Computed values

When CdZn3S2Te2 (P-4m2) is calculated with DFT-LDA, the volume is 24 Å³ per atom.